First-principles data

Calculations on the decomposition of surface-bound RuO3 to surface-bound RuO2 and O on Ru(0001) with 15.7 coadsorbed Si atoms per nm² (1.02 nm² of surface per periodic cell) with harmonic transition-state theory on RPBE//rev-vdW-DF2 (remark: the surface itself rearranges; an adsorbed state may be short-lived; the barrier may be far too high, as the path may not begin at the reactant's lowest pose; the layer is metastable; only an estimate, as no saddle converged) yield a log10 k_f(200 °C) in s⁻¹ of 12.3 and a log10 k_f(300 °C) in s⁻¹ of 12.5.

Calculations on the dissociation of adsorbed (CH3)2NNH2 to adsorbed N(CH3)2 and NH2 on the Rh(111) surface with PF3 preadsorbed at a coverage of 3.0 nm⁻² (1.01 nm² of surface per periodic cell) with harmonic transition-state theory on r²SCAN+rVV10//rev-vdW-DF2 (remark: the same calculation in rev-vdW-DF2 missed its lab check on clean surfaces' barriers; the layer rearranges into a higher form than its reference, and a lower one may exist; the slab's lower magnetic state isn't used; may be too fast, as any rise to the separated fragments isn't counted) yield a log10 k_f(200 °C) in s⁻¹ of 6.7, a log10 k_f(300 °C) in s⁻¹ of 8.0 and a log10 k_f(400 °C) in s⁻¹ of 8.9.